Simulation summary

Q: What does r²SCAN on r²SCAN+rVV10 geometries give for a Pca2_1 ZrO2 (011) slab in vacuum (8 cation layers) (polarization along c, 2 F⁻ adsorbed on the positive surface and 2 O replaced by F on the negative surface per 38 Å² cell) (remark: not checked against measurements; it may have no barrier to the lower form; only metastable)?
A: The ΔE_vac (P+ surface minus P− surface) is 0.30 eV.

Q: What does LDA on r²SCAN+rVV10 geometries give for a Pca2_1 HfO2 (101) slab in vacuum (8 cation layers) (polar along c, added Cl⁻/H⁺ ion pairs at 1 per 36 Å² cell, anion on the positive face and cation on the negative) (remark: not checked against measurements; sensitive to the arrangement of H)?
A: The ΔE_vac (P+ surface minus P− surface) is 1.24 eV.

Q: What does r²SCAN+rVV10 give for a free-standing (101) film of 8 cation layers cut from polar orthorhombic (Pca21) Hf0.5Zr0.5O2 (polar axis c, Hf and Zr in alternate planes, with 1 × (O replaced by NH) on each face per 37 Å² cell) (remark: not checked against measurements; sensitive to the arrangement of H)?
A: The ΔE_vac (P+ surface minus P− surface) is -1.60 eV and the change in ionization potential relative to the bare film (from the bulk VBM, averaged over both surfaces) is -0.47 eV.